{"compound": "AgAl", "space_group": "R-3m", "system": "(11-20)-oriented surface, 7.3 Å thick", "method": "PBEsol", "near-Fermi-level density of states (DOS, window half-width ≈ 0.2 eV) [states/eV per atom]": 0.316}
{"compound": "IrRu2", "space_group": "C2/m", "system": "(001)-oriented surface, 6.2 Å thick", "method": "PBE", "near-Fermi-level density of states (DOS, window half-width ≈ 0.2 eV) [states/eV per atom]": 1.417}
{"compound": "CrB-type BV", "system": "(001)-oriented surface, 10.4 Å thick", "method": "LDA", "near-Fermi-level density of states (DOS, window half-width ≈ 0.2 eV) [states/eV per atom]": 0.481}
{"compound": "CoRh", "space_group": "R-3m", "method": "PBEsol", "near-Fermi-level density of states (DOS, window half-width ≈ 0.2 eV) [states/eV per atom]": 1.518, "Fermi-surface average of vF [10⁵ m/s]": 3.462, "spin polarisation near the Fermi level [%]": -29.12, "largest on-site spin moment [Bohr magnetons]": 1.856}
{"compound": "W3Ge2Si4", "space_group": "C2/m", "system": "(010) surface, 9.1 Å film", "method": "PBE", "near-Fermi-level density of states (DOS, window half-width ≈ 0.2 eV) [states/eV per atom]": 0.538}
{"compound": "FeTi", "space_group": "Pm-3m", "system": "(110)-oriented surface, 8.2 Å thick", "method": "r2SCAN", "remark": "doubtful", "near-Fermi-level density of states (DOS, window half-width ≈ 0.2 eV) [states/eV per atom]": 0.791}
{"compound": "TaMo2", "space_group": "Fmmm", "system": "(100) surface, 6.3 Å film", "method": "RPBE", "near-Fermi-level density of states (DOS, window half-width ≈ 0.2 eV) [states/eV per atom]": 1.307}
{"compound": "L12 AlFe3", "space_group": "Pm-3m", "system": "(111)-oriented surface, 10.4 Å thick", "method": "LDA", "near-Fermi-level density of states (DOS, window half-width ≈ 0.2 eV) [states/eV per atom]": 0.838, "spin polarisation near the Fermi level [%]": -47.07, "largest on-site spin moment [Bohr magnetons]": 2.523}
{"compound": "Hf2SSeTe2", "space_group": "Cm", "method": "PBE+D3(BJ)", "near-Fermi-level density of states (DOS, window half-width ≈ 0.2 eV) [states/eV per atom]": 0.155}
{"compound": "α-Si2W", "system": "(001)-oriented surface, 3.9 Å thick", "method": "PBEsol", "near-Fermi-level density of states (DOS, window half-width ≈ 0.2 eV) [states/eV per atom]": 1.128}
{"compound": "AlAu2Mn", "space_group": "Fm-3m", "system": "(110)-oriented surface, 4.5 Å thick", "method": "LDA", "near-Fermi-level density of states (DOS, window half-width ≈ 0.2 eV) [states/eV per atom]": 0.516, "spin polarisation near the Fermi level [%]": -17.97, "largest on-site spin moment [Bohr magnetons]": 4.207}
{"compound": "Ni2GeSi", "space_group": "Pmc21", "system": "(010) surface, 17.2 Å film", "method": "r2SCAN+rVV10", "near-Fermi-level density of states (DOS, window half-width ≈ 0.2 eV) [states/eV per atom]": 0.430}
{"compound": "orthorhombic TiNiSi", "space_group": "Pnma", "system": "(001) surface, 3.5 Å film", "method": "PBE", "near-Fermi-level density of states (DOS, window half-width ≈ 0.2 eV) [states/eV per atom]": 1.172}
{"compound": "HfTaC2", "space_group": "P4/mmm", "system": "(110) surface, 4.5 Å film", "method": "PBEsol", "near-Fermi-level density of states (DOS, window half-width ≈ 0.2 eV) [states/eV per atom]": 0.289}
{"compound": "Al2Co2Ti", "space_group": "I4mm", "system": "(110)-oriented surface, 4.0 Å thick", "method": "PBEsol", "near-Fermi-level density of states (DOS, window half-width ≈ 0.2 eV) [states/eV per atom]": 0.987}
{"compound": "MoW", "space_group": "Imma", "system": "(001)-oriented surface, 9.0 Å thick", "method": "LDA", "remark": "doubtful", "near-Fermi-level density of states (DOS, window half-width ≈ 0.2 eV) [states/eV per atom]": 0.891}
{"compound": "B19 PtTi", "space_group": "Pmma", "system": "(100)-oriented surface, 9.3 Å thick", "method": "PBEsol", "near-Fermi-level density of states (DOS, window half-width ≈ 0.2 eV) [states/eV per atom]": 1.231}
{"compound": "AlCo2Fe3", "space_group": "P4/mmm", "system": "(110)-oriented surface, 3.9 Å thick", "method": "r2SCAN", "near-Fermi-level density of states (DOS, window half-width ≈ 0.2 eV) [states/eV per atom]": 0.601, "spin polarisation near the Fermi level [%]": -52.47, "largest on-site spin moment [Bohr magnetons]": 2.999}
{"compound": "MoNbS4", "space_group": "Cm", "system": "2D slab, 1-layer slab", "method": "r2SCAN+rVV10", "near-Fermi-level density of states (DOS, window half-width ≈ 0.2 eV) [states/eV per atom]": 0.473}
{"compound": "Co2Pd", "space_group": "P-3m1", "system": "(11-20)-oriented surface, 6.6 Å thick", "method": "LDA", "near-Fermi-level density of states (DOS, window half-width ≈ 0.2 eV) [states/eV per atom]": 1.144, "spin polarisation near the Fermi level [%]": -64.46, "largest on-site spin moment [Bohr magnetons]": 1.918}
{"compound": "GePt2Si", "space_group": "Pmn2_1", "system": "(100)-oriented surface, 7.3 Å thick", "method": "PBE", "near-Fermi-level density of states (DOS, window half-width ≈ 0.2 eV) [states/eV per atom]": 0.411}
{"compound": "AgCdLi2", "space_group": "F-43m", "method": "PBE", "near-Fermi-level density of states (DOS, window half-width ≈ 0.2 eV) [states/eV per atom]": 0.362, "Fermi-surface average of vF [10⁵ m/s]": 9.334}
{"compound": "SiTi", "space_group": "Cmmm", "system": "(100)-oriented surface, 9.0 Å thick", "method": "PBEsol", "near-Fermi-level density of states (DOS, window half-width ≈ 0.2 eV) [states/eV per atom]": 0.781}
{"compound": "NaCl-type InSe", "method": "r2SCAN", "near-Fermi-level density of states (DOS, window half-width ≈ 0.2 eV) [states/eV per atom]": 0.496, "Fermi-surface average of vF [10⁵ m/s]": 8.265}
{"compound": "Br2Ca2CuO2", "space_group": "I4/mmm", "system": "2D slab, 1-layer slab", "method": "RPBE", "near-Fermi-level density of states (DOS, window half-width ≈ 0.2 eV) [states/eV per atom]": 0.120}
{"compound": "C2MoSi", "space_group": "R3m", "system": "(11-20)-oriented surface, 7.8 Å thick", "method": "PBE", "near-Fermi-level density of states (DOS, window half-width ≈ 0.2 eV) [states/eV per atom]": 0.471}
{"compound": "CIn2Te", "space_group": "R3m", "method": "PBEsol+D3(BJ)", "remark": "doubtful", "near-Fermi-level density of states (DOS, window half-width ≈ 0.2 eV) [states/eV per atom]": 0.015}
{"compound": "BaN2", "space_group": "C2/c", "method": "PBEsol", "near-Fermi-level density of states (DOS, window half-width ≈ 0.2 eV) [states/eV per atom]": 0.473}
{"compound": "O8TiV3", "space_group": "Immm", "system": "(001)-oriented surface, 9.8 Å thick", "method": "PBEsol", "near-Fermi-level density of states (DOS, window half-width ≈ 0.2 eV) [states/eV per atom]": 0.385, "spin polarisation near the Fermi level [%]": 99.61, "largest on-site spin moment [Bohr magnetons]": 1.429}
{"compound": "ClY", "space_group": "R-3m", "system": "2D slab, 1-layer slab", "method": "rev-vdW-DF2", "near-Fermi-level density of states (DOS, window half-width ≈ 0.2 eV) [states/eV per atom]": 1.623}
{"compound": "AuPd", "space_group": "R-3m", "system": "(11-20)-oriented surface, 9.8 Å thick", "method": "PBE", "remark": "doubtful", "near-Fermi-level density of states (DOS, window half-width ≈ 0.2 eV) [states/eV per atom]": 0.788}
{"compound": "O4TiW", "space_group": "I-4m2", "system": "(100)-oriented surface, 5.8 Å thick", "method": "WC", "near-Fermi-level density of states (DOS, window half-width ≈ 0.2 eV) [states/eV per atom]": 0.451}